HISS predicts that ZnHg4Te5 [R3m, No. 160] has a computed band gap of 0.5 eV.
r2SCAN meta-GGA gives K2NaLiZn2Te4 [C222, No. 21] a computed band gap of 1.8 eV.
HSE06 hybrid DFT gives CsRb3TeSe [I212121, No. 24] a computed band gap of 2.5 eV.
WC gives V6PtCd [Pm-3, No. 200] (on the lattice of V6PtIn) a computed band gap of 0.0 eV.
HSE06 hybrid DFT gives BaSr3Mg2As4 [Cm, No. 8] (+1.5% uniaxial strain along [001]) a computed band gap of 1.6 eV.
SOGGA predicts that CdHg4Se3Te2 [Imm2, No. 44] (-0.8% biaxial strain in the (001) plane) has a computed band gap of 0.0 eV.
DFT-LDA gives HfZr3O8 [Pmm2] a computed band gap of 4.3 eV.
r2SCAN meta-GGA predicts that magnesium boronitride [P4/mmm, No. 123] (-2.4% uniaxial strain along [001]) has a computed band gap of 0.4 eV.
HSE06 hybrid DFT predicts that K3RbLi2Bi2 [Pm] has a computed band gap of 0.8 eV.
r2SCAN+D3(BJ)-ATM+SOC predicts that ZrTaSn2S8 [C2/m, No. 12] has a computed band gap of 0.0 eV.
HSE06 hybrid DFT gives KBaHf2O6 [Fm-3m, No. 225] a computed band gap of 0.0 eV.
GGA-PBEsol predicts that TaTiSi2As2 [P4mm, No. 99] (on the lattice of TaVSi2As2) has a computed band gap of 0.0 eV.
HISS+SOC gives Ga5AsSb4 [Cm] a computed band gap of 0.9 eV. As measured, GaAs0.2Sb0.8 (alloy, F-43m) has a band gap of 0.68 eV (polycrystal, 300 K, optical).
HSE12+SOC predicts that Nb3Mo2 [I4/mmm, No. 139] has a computed band gap of 0.0 eV.
HSE06 hybrid DFT predicts that LaAuZn2Si [Imm2] has a computed band gap of 0.0 eV.
DFT-LDA gives Sc2IrAg [Immm, No. 71] a computed band gap of 0.0 eV.
HISS+SOC gives Sc3GaO [Pm-3m, No. 221] a computed band gap of 0.0 eV.
HSE06 hybrid DFT predicts that ScAlN2 [P-4m2] (at 6 GPa) has a computed band gap of 3.3 eV.
r2SCAN+D3(BJ) gives wurtzite zinc(II) sulfide [P63mc, No. 186] a computed band gap of 2.8 eV. In the lab, it shows a band gap of 3.91 eV (2H, 2 K, gap at Gamma).
r2SCAN meta-GGA predicts that FeIn [P6/mmm, No. 191] has a computed band gap of 0.0 eV.
HSE06 hybrid DFT predicts that Cd3ZnTe2S2 [Pmm2] has a computed band gap of 1.4 eV.
DFT-LDA predicts that Sn4S6TeSe [Cm, No. 8] has a computed band gap of 0.0 eV.
HSE06 hybrid DFT gives LaIrGa3 [I4mm, No. 107] a computed band gap of 0.0 eV.
r2SCAN meta-GGA gives In2Al3As5 [I-4m2] (at 1 GPa) a computed band gap of 1.5 eV.
evGW0@r2SCAN predicts that trizirconium tetranitride [R-3m, No. 166] (-0.8% biaxial strain in the (0001) plane) has a computed band gap of 1.5 eV. Experiment gives unstrained Zr3N4 (cubic (c-Zr3N4), I-43d) a band gap of 1.6 eV.
HSE06 hybrid DFT predicts that SrLaZn2Sb2 [P-3m1, No. 164] (on the lattice of SrLaCu2Sb2) has a computed band gap of 0.0 eV.
HISS gives TaVAsP [Imm2, No. 44] a computed band gap of 0.0 eV.
DFT-LDA predicts that Ti2AuZn [I4/mmm, No. 139] has a computed band gap of 0.0 eV.
optB86b-vdW gives TiCr2 [Fd-3m] (+3% biaxial strain in the (001) plane) a computed band gap of 0.0 eV.
DD-RSH-CAM predicts that BeHgS2 [Cm, No. 8] has a computed band gap of 2.5 eV.
TPSSh predicts that LuScNb2O8 [Cm, No. 8] (on the lattice of LuAlNb2O8) has a computed band gap of 4.4 eV.
evGW0@PBEsol gives HfSn2S5Se [Cm, No. 8] (-4.5% uniaxial strain along [001]) a computed band gap of 1.5 eV.